Simulation summary

Within r²SCAN+rVV10, a short-circuited Mo(110)/wurtzite AlN(0001)/Mo(110) capacitor (MFM stack with abrupt interfaces, single-domain FE of 12 cation layers, BCC molybdenum strained to the FE lattice) (remark: not checked against measurements) is found to have an out-of-plane electric field in the film (negative if it opposes the polarization) of 2.4 MV/cm. Within LDA on r²SCAN+rVV10 geometries, a ferroelectric Pca2_1 Hf0.5Zr0.5O2(001) film sandwiched between W(110) electrodes under short-circuit conditions (8 cation monolayers of ordered alloy, misfit taken up by straining the bcc W, abrupt interfaces, no domain walls, 1/6 ML of O added at the top interface (ML = one per outermost cation), upward polarization referred to cubic fluorite) (remark: not checked against measurements) is found to have an out-of-plane electric field in the film (negative if it opposes the polarization) of 1.3 MV/cm. Within RPBE on r²SCAN+rVV10 geometries, a shorted capacitor of wurtzite Al0.67Sc0.33N (0001) between Rh(111) electrodes (8 cation planes thick, ordered alloy with zigzag chains of the rarer cation, fcc Rh strained to fit the film, abrupt single-domain model) (remark: not checked against measurements) is found to have an out-of-plane electric field in the film (negative if it opposes the polarization) of 0.4 MV/cm. a short-circuited Cr(110)/wurtzite AlN(0001)/Cr(110) capacitor (MFM stack with abrupt interfaces, single-domain FE of 8 cation layers, BCC chromium strained to the FE lattice) was studied in r²SCAN+rVV10 (remark: not checked against measurements), where its out-of-plane electric field in the film (negative if it opposes the polarization) equals 4.7 MV/cm. a shorted capacitor of wurtzite Al0.67Sc0.33N (0001) between Pt(111) electrodes (8 cation planes thick, ordered alloy with zigzag chains of the rarer cation, fcc Pt strained to fit the film, single domain, with 1 N added for each outermost cation at its top interface, polarized away from the top interface) was studied in r²SCAN+rVV10 (remark: not checked against measurements; an interface reacted), where its out-of-plane electric field in the film (negative if it opposes the polarization) equals -0.7 MV/cm. Within PBEsol on r²SCAN+rVV10 geometries, a short-circuited Pt(110)/wurtzite AlN(0001)/Pt(110) capacitor (ferroelectric: 8 cation layers, single domain, electrodes: FCC Pt strained to the ferroelectric, interfaces: abrupt) (remark: not checked against measurements; an electrode reconstructed) is found to have an out-of-plane electric field in the film (negative if it opposes the polarization) of -0.8 MV/cm. a shorted capacitor of polar (Pca21) Hf0.5Zr0.5O2 (001) between Mo(110) electrodes (8 cation planes thick, ordered alloy, bcc Mo strained to fit the film, abrupt single-domain model, polarization counted from cubic fluorite, with Al in place of all the outermost cations and 1/2 O removed for each outermost cation at its top interface, polarized away from the top interface) was studied in RPBE on r²SCAN+rVV10 geometries (remark: not checked against measurements), where its out-of-plane electric field in the film (negative if it opposes the polarization) equals -6.9 MV/cm. Within PBEsol on r²SCAN+rVV10 geometries, the short-circuited MoN(0001)/Pca2_1-Hf0.5Zr0.5O2(111)/MoN(0001) heterostructure with each electrode terminated by its Mo plane (monodomain ordered-alloy ferroelectric 6 cation layers thick, NiAs-type MoN constrained to its in-plane lattice, abrupt interfaces, polarization with respect to Fm-3m fluorite) (remark: not checked against measurements; the electrode is strained by up to 5.4%) is found to have an out-of-plane electric field in the film (negative if it opposes the polarization) of -1.6 MV/cm. Within LDA on r²SCAN+rVV10 geometries, a wurtzite AlN(0001) capacitor with shorted VN(110) electrodes (8 cation layers thick, rock-salt VN strained to match the film, abrupt interfaces, single domain) (remark: not checked against measurements; the electrode is strained by up to 7.3%; an electrode reconstructed) is found to have an out-of-plane electric field in the film (negative if it opposes the polarization) of -2.6 MV/cm. a Pca2_1-phase Hf0.5Zr0.5O2(001) slab between two NbN(001) contacts held at the same potential (8 cation layers, ordered alloy, rock-salt NbN strained to match the film, abrupt interfaces, single domain, polarization referenced to cubic fluorite) was studied in LDA on r²SCAN+rVV10 geometries (remark: not checked against measurements; the electrode is strained by up to 6.6%; the film became distorted at an interface), where its out-of-plane electric field in the film (negative if it opposes the polarization) equals -4.0 MV/cm. Within r²SCAN+rVV10, a shorted capacitor of polar (Pca21) ZrO2 (001) between W(110) electrodes (8 cation planes thick, bcc W strained to fit the film, abrupt single-domain model, polarization counted from cubic fluorite) (remark: not checked against measurements) is found to have an out-of-plane electric field in the film (negative if it opposes the polarization) of 0.7 MV/cm. a shorted capacitor of wurtzite ZnO (0001) between N-ended NbN(111) electrodes (8 cation planes thick, rock-salt NbN strained to fit the film, abrupt single-domain model) was studied in LDA on r²SCAN+rVV10 geometries (remark: not checked against measurements; an electrode reconstructed; sensitive to the k-mesh; carriers spilled into the film in r2SCAN+rVV10, so barriers and fields reflect a pinned band edge, not the interface), where its out-of-plane electric field in the film (negative if it opposes the polarization) equals 2.8 MV/cm.